## B-substituted 4H-SiC (P63mc, 2.78% of Si atoms replaced, dopant density 1.3×10²¹ cm⁻³), r2SCAN cell dimensions of the dopant-free crystal, periodic neutral dopants, h site 4-fold coordinated by C, local point group 3m, spin-orbit effects excluded
TASK on r2SCAN geometries results
remark: not checked against measurements; another form is close in energy, and other methods may prefer it
VBM shift upon doping, with host-core alignment: 0.168 eV
Bloch character retained by the valence band edge: 93 %
boron character of the valence band edge: 1.6 %
dopant-induced CB edge shift (host-core reference): 0.113 eV
conduction-band-edge spectral weight after doping: 99 %
B-projected weight of the conduction-band edge: 0.2 %

## aqueous [GaF(OH)(H2O)4]⁺ ion, octahedral coordination, spin singlet
B3LYP-D4/C-PCM with no outer waters results
highest harmonic vibrational frequency: 3819 cm-1

## CHCHC adsorbed on the Ni(111) surface
rev-vdW-DF2 results
shortest C-Ni distance (adsorbate C, surface Ni): 1.82 Å
longest C–C bond in the adsorbed species: 1.44 Å
d_max(C-H) within the adsorbate: 1.11 Å

## Si substituting for Sc at the Σ5 (210)[001] symmetric tilt grain boundary in L12 Al3Sc, one solute atom per 1.12 nm²
GGA-PBEsol results
remark: not checked against measurements
change in ideal work of separation per segregant atom, Rice-Wang thermodynamic model, segregant at its most favourable site on either fracture surface (negative if embrittling): -0.29 eV

## 4H-silicon carbide, (F_C + F_i) complex, 4H polytype, charge +2, on the C site with 4 Si at 1.89 Å, atom: F with 2 Si at 1.76 to 1.80 Å and 1 F at 2.03 Å, part of the defect
PBEsol ΔSCF on r2SCAN geometries results
remark: such values missed their lab check, which had only other elements
F 1s core-level binding energy shift relative to substitutional F on the C site in charge state +1: 0.53 eV

## amorphous ternary oxide containing indium and gallium in a mole ratio of 3 to 1, Ga atom (with a share of the trapped electrons; neighbours O at 1.88, 1.92 and 1.96 Å; nearest metal In at 2.78 Å; 1.61 Å from the defect) at an O vacancy (charge 0; the missing O was bonded to 2 In and 1 Ga; nearest metals Ga at 1.6 Å, In at 2.0 Å, In at 2.6 Å, In at 2.9 Å and In at 3.7 Å)
r²SCAN results
remark: not checked against measurements; a learned potential made the glass; with the core hole its sign may differ
initial-state Ga 1s binding energy relative to the average for gallium in the defect-free film: 0.09 eV
initial-state gallium 1s core-electron binding energy minus that of the same atom without the defect: 0.14 eV

## clean Mo(110), I atom (bonded to 3 Mo of the surface; one of 2 alike) of reacted SiH2I2 (split into Si (on Mo), 2 × H (on Mo) and 2 × I (on Mo)), θ = 0.89 nm⁻²
PBEsol ΔSCF on r2SCAN+rVV10 geometries results
remark: its lab check passed, but had no case like this; other products may be lower
Fermi-referenced I 3d5/2 XPS binding energy calibrated to a single measured peak: 620.23 eV

## the gas-phase ion-pair formation e⁻ + SiF3(OMe) → SiF3⁻ + OCH3⁺ (rearranged) + e⁻
CCSD(T)//ωB97X-D3(BJ) results
remark: not checked against measurements
E_th (thermochemical, 0 K): 10.24 eV

## a-In–Ga–Zn–O with cation ratio In:Ga:Zn = 1:1:4, O atom (bonded to 1 In, 1 Ga and 2 Zn; 3.28 Å from the defect) at an O vacancy holding two H (charge +2; as one H on metal and a hydroxyl; the missing O was bonded to 4 Zn; nearest metals Zn at 2.0 Å, Zn at 2.3 Å, Zn at 2.3 Å, Zn at 2.3 Å and Zn at 3.5 Å)
r²SCAN results
remark: such values missed their lab check; a learned potential made the glass
C_Q(¹⁷O): -1.72 MHz
EFG asymmetry parameter η: 0.82

## N on O's site in amorphous In-Ga-Zn oxide (In:Ga:Zn = 4:2:3), at an O site originally bonded to Zn at 1.94 Å, In at 2.12 Å, In at 2.24 Å, In at 2.28 Å, Fermi level at the conduction band minimum, against ½N2 and ½O2
HSE06 (relaxed in HSE06) results
remark: a learned potential made the glass; not checked against measurements, and a related check on crystals missed; one site in one model
ΔE_f (charge +1): 5.45 eV
ΔE_f (charge 0): 4.81 eV
ΔE_f (charge -1): 3.81 eV

## electron-induced dipolar dissociation of gaseous SbH2F into F⁻ and SbH2⁺
ωB97M-V//ωB97X-D3(BJ) results
remark: not checked against measurements
E_th (thermochemical, 0 K): 9.59 eV

## amorphous Al2O3 with a surface fluorine density of 7.2 nm⁻², surface O atom (bonded to Al, and to Si of the adsorbate; level with the adsorbate-free surface's top heavy atom) beside intact adsorbed SiF4, θ = 0.90 nm⁻²
PBEsol ΔSCF on r2SCAN+rVV10 geometries results
remark: its lab check passed, but had no case like this; one small patch, and a learned potential made the glass; the surface is metastable, as it has a lower form; at best metastable, as a reacted form is lower; a bond of the surface opens
O 1s binding energy (referenced to the vacuum level of the adsorbate-free surface, calibrated to one measured line): 538.46 eV
E_B(O 1s) − E_B(substrate O 1s): 0.72 eV